First-principles data

| Crystal | Space group | Case | Method | Remark | Result |
|---|---|---|---|---|---|
| hcp Al | P6_3/mmc | under uniaxial strain of +1.6% in the [0001] direction | vdW-DF2 | - | softest optical mode frequency at q = 0 (negative if unstable) 108.1 cm⁻¹ |
| Mg2Pb3 | R-3m | +2.4% shear strain between [0001] and [11-20] | EAM (force field) | doubtful: it relaxed to a cell whose proportions differ from the given one's by over 8% | softest optical mode frequency at q = 0 (negative if unstable) 22.22 cm⁻¹ |
| Pb3ZnSe4 | Amm2 | - | WC | - | softest optical mode frequency at q = 0 (negative if unstable) 32.17 cm⁻¹ |
| Pb2Ge3 | R3m | - | PET-OMAD-S (machine-learned potential) | metallic, and in good metals electrons carry most of the heat; the lattice part leaves out scattering by electrons, so may be too high | softest optical mode frequency at q = 0 (negative if unstable) 14.23 cm⁻¹; lattice thermal conductivity at 300 K, averaged over x, y and z 4.350 W/(m K); phonon thermal conductivity κ_ph in the plane normal to c at 300 K 5.087 W/(m K); κ_l,avg (300 K, no isotope scattering) 4.407 W/(m K) |
| NbGaN2 | P3m1 | - | PET-MAD-S 1.6 (machine-learned potential) | - | softest optical mode frequency at q = 0 (negative if unstable) 128.8 cm⁻¹ |
| pyrite-type SnO2 | Pa-3 | - | N12 | - | softest optical mode frequency at q = 0 (negative if unstable) 93.65 cm⁻¹ |
| InBSb2 | P-4m2 | - | PBEsol | - | softest optical mode frequency at q = 0 (negative if unstable) 38.50 cm⁻¹ |
| Ba2Br5 | Ibam | -1.5% (001) biaxial strain | PBEsol | - | softest optical mode frequency at q = 0 (negative if unstable) 46.38 cm⁻¹ |
| Fe5Ir | C2/m | - | r2SCAN | - | softest optical mode frequency at q = 0 (negative if unstable) 138.2 cm⁻¹ |
| LiAgTe | Cmme | - | PBEsol | - | softest optical mode frequency at q = 0 (negative if unstable) -28.58 cm⁻¹; average ε_∞ 6.568; long-wavelength refractive index n_∞ averaged over polarisation directions 2.563 |
| LaMo5 | P4/mmm | - | PBEsol | - | softest optical mode frequency at q = 0 (negative if unstable) 63.82 cm⁻¹ |
| In2Al2N3Sb | Cm | - | PBEsol | - | softest optical mode frequency at q = 0 (negative if unstable) 47.57 cm⁻¹ |
| Zn2Hg4Se5Te | P3m1 | - | Stillinger-Weber (force field) | - | softest optical mode frequency at q = 0 (negative if unstable) 21.96 cm⁻¹ |
| SrLaS2F | P4/nmm | - | PET-MAD-S 1.6 (machine-learned potential) | - | softest optical mode frequency at q = 0 (negative if unstable) 20.37 cm⁻¹ |
| AgCuGa2O4 | P-6m2 | at 4.5 GPa | PBEsol+U | - | softest optical mode frequency at q = 0 (negative if unstable) 35.10 cm⁻¹ |
| PNO2F6 | Cmmm | at 0.5 GPa | HSE06+D3 | - | softest optical mode frequency at q = 0 (negative if unstable) 39.56 cm⁻¹ |
| half-Heusler ZrRhSb | - | - | r2SCAN | - | softest optical mode frequency at q = 0 (negative if unstable) 183.9 cm⁻¹; lattice thermal conductivity at 300 K, averaged over x, y and z 19.78 W/(m K); κ_l,avg (300 K, no isotope scattering) 20.58 W/(m K) |
| CaO2 | Pa-3 | - | HSE06 | - | softest optical mode frequency at q = 0 (negative if unstable) 132.1 cm⁻¹ |
| GeSi5 | C2/m | on the lattice of SnSi5 | MACE-MPA-0 (machine-learned potential) | - | softest optical mode frequency at q = 0 (negative if unstable) 97.27 cm⁻¹ |
| V6Mo3MnCr2 | Cmmm | under uniaxial strain of +2.4% in the [010] direction | r2SCAN | - | softest optical mode frequency at q = 0 (negative if unstable) 146.0 cm⁻¹ |
| NbPd2P2 | P-3m1 | - | PET-OMat-S (machine-learned potential) | - | softest optical mode frequency at q = 0 (negative if unstable) 114.2 cm⁻¹ |
| InAlO3 | Cmc2_1 | - | SevenNet-l3i5+D3(BJ) (machine-learned potential) | - | softest optical mode frequency at q = 0 (negative if unstable) 74.02 cm⁻¹ |
| Si3C2 | Cm | - | PET-OMAD-S (machine-learned potential) | - | softest optical mode frequency at q = 0 (negative if unstable) 152.0 cm⁻¹ |
| YNbSi | P4/nmm | - | r2SCAN | - | softest optical mode frequency at q = 0 (negative if unstable) 126.2 cm⁻¹ |
| Ba2Sr2P2O | I4/mmm | - | HSE06 | - | softest optical mode frequency at q = 0 (negative if unstable) 55.56 cm⁻¹ |
| GaBr2I | C2/m | - | HSE06+D3 | - | softest optical mode frequency at q = 0 (negative if unstable) 18.69 cm⁻¹ |
| rhombohedral Bi2Se3 | R-3m | under uniaxial strain of +2.4% in the [11-20] direction | GFN1-xTB (tight binding) | - | softest optical mode frequency at q = 0 (negative if unstable) 28.44 cm⁻¹ |
| Sr2AgAs | Fm-3m | - | PBEsol | - | softest optical mode frequency at q = 0 (negative if unstable) 72.56 cm⁻¹ |
| ordered Sc0.5Al0.5N | P4/mmm | - | PBEsol | - | softest optical mode frequency at q = 0 (negative if unstable) 183.3 cm⁻¹ |
| MoCuAl | I4mm | - | PBEsol | - | softest optical mode frequency at q = 0 (negative if unstable) 143.2 cm⁻¹ |
| ilmenite-type MnNiO3 | - | (0001) in-plane biaxial strain of -3%, no out-of-plane cell relaxation | HSE06 | - | softest optical mode frequency at q = 0 (negative if unstable) 214.6 cm⁻¹ |
| RuTi3CN | Amm2 | - | HSE06 | - | softest optical mode frequency at q = 0 (negative if unstable) -57.04 cm⁻¹ |